DFT-r2SCAN predicts that neutral antisite gallium on the chromium sublattice in Cr₂FeGaN (P4/mmm, tetragonal) (supercell size: 30 atoms) (remark: doubtful) has a total spin magnetic moment of the cell of 36.82 Bohr magnetons and a highest spin magnetic moment among all atomic sites of 2.461 Bohr magnetons.
N12-SX gives TiNbAl6 (P4/mmm) (remark: doubtful: it includes the strain energy of another functional's geometry) an enthalpy of mixing ΔH_mix from the Pm-3m end members TiAl₃ and NbAl₃ of 1.813 meV/atom.
DFT-r2SCAN predicts that a neutral Mg vacancy in MgRh4Zn2In (P4/mmm) (32-atom cell, from the pure elements) has an E_f of 3.34 eV.
PBEsol+DMFT gives a substitutional iridium impurity at the ruthenium site in RuCoNi₂Al₄ (P4/mmm, tetragonal) (1 of 4 replaced) a largest long-lived d-shell local moment in the paramagnetic state of 0.323 Bohr magnetons and a max. d-shell μ_inst of 1.344 Bohr magnetons.
DFT (LDA) gives a (100)-oriented slab of Au₃Ag₈ (~9 Å slab cut parallel to the {510} planes of the cubic parent structure) a D(E) averaged from about 0.2 eV below to about 0.2 eV above EF of 0.271 states/eV per atom.
DFT-HSE06 predicts that LaZnAl(001) surface (C2/m, monoclinic) (d_slab = 10.9 Å) has a D(E) averaged from about 0.2 eV below to about 0.2 eV above EF of 0.465 states/eV per atom.
MACE-MPA-0+D3(BJ) (machine-learned potential) predicts that HgZn₃S₃Se (Cm, monoclinic) has a volume of 21.6 Å³/atom.
DFT-r2SCAN predicts that a substitutional cesium impurity at the potassium site (8-fold site) in K₃ZnF₆ (I4/m, tetragonal) (1 of 9 replaced) has an energy of substitution of 0.01 eV.
optB88-vdW gives Y₃RhIn₂Al₃(10-10) surface (P-62m, hexagonal) (d_slab = 18.5 Å) an electron work function of 3.70 eV.
rMS-RPBEl predicts that SrMgPt₂Zn (I-4m2, tetragonal) has a D(E) averaged from about 0.2 eV below to about 0.2 eV above EF of 0.364 states/eV per atom.
DFT (LDA) gives monoclinic Ba₂BiSbO₆ a formation energy per atom of -2.46 eV/atom.
DFT-PBEsol predicts that the (11-20) surface of Ni3AuSn6 (R-3m) (6.4 Å film) has a computed band gap Eg of 0.00 eV.
DFT-r2SCAN predicts that τ-Co₂₃B₆ has a D(E) averaged from about 0.4 eV below to about 0.4 eV above EF of 0.907 states/eV per atom, a spin polarization near the Fermi level of -61.76 % and a highest spin magnetic moment among all atomic sites of 2.227 Bohr magnetons.
DFT (LDA) gives SrAsH (P2₁/m, monoclinic) a reciprocal of the direction-averaged inverse hole effective mass of 0.230 m_0.
r2SCAN+D3(BJ) gives a two-dimensional crystal of HfTaSe₂Te₂ (P2/m, monoclinic) (number of layers: 1) a nearest-neighbor distance averaged over all atoms of 2.684 Å, a thickness excluding van der Waals radii of 3.679 Å, an a-axis length of 3.703 Å and a lattice parameter b of 6.458 Å.
BEEF-vdW gives a neutral silver vacancy in a sheet of Ag₂HfCl₆ (supercell size: 36 atoms) a total spin magnetic moment of the cell of 1.004 Bohr magnetons and a highest spin magnetic moment among all atomic sites of 0.095 Bohr magnetons.
DFT-PBEsol gives CaPdCuGa(11-20) surface (R3m, rhombohedral) (d_slab = 8.6 Å) an electron work function of 3.97 eV.
DFT-HSE06 gives Mg2ZnCoF8 (P-1) a highest spin magnetic moment among all atomic sites of 2.627 Bohr magnetons.
DFT-r2SCAN predicts that a substitutional selenium impurity at the antimony site (next to 1 Ga and 3 In) in In₂Ga₄AlSb₇ (Imm2, orthorhombic) (1 of 14 replaced) has a computed width of the largest electronic gap close to EF of 0.209 eV and a computed energy of the lowest unoccupied state relative to the highest occupied state of 0.000 eV.
DFT-HSE06 predicts that CoPt₂Al₄(10-11) surface (R-3m, rhombohedral) (d_slab = 10.7 Å) has a computed band gap Eg of 0.00 eV.
DFT-PBEsol gives As substituting for Sb (8-fold site) in CuZr2Sb3 (P-4m2) (1 in 12) an energy of substitution of -0.17 eV.
DFT-r2SCAN gives Hf₃PdNi₂Al₃(10-10) surface (P-62m, hexagonal) (d_slab = 6.0 Å) a nearest-neighbor distance averaged over all atoms of 2.547 Å, a geometric slab thickness excluding atomic radii of 4.675 Å and a shortest interatomic distance d_min of 2.491 Å.
DFT-r2SCAN predicts that Co9B2Ge4 (I-42m) has an a-axis length of 8.666 Å and a c-axis lattice parameter of 4.270 Å.
MACE-MPA-0 (machine-learned potential) predicts that a neutral carbon vacancy (next to 2 Hf, 3 Ta and 1 V) in HfTa₄VC₄ (P2/m, monoclinic) (30-site supercell, all Δμ = 0 relative to the elemental phases) has an E_f of 2.10 eV.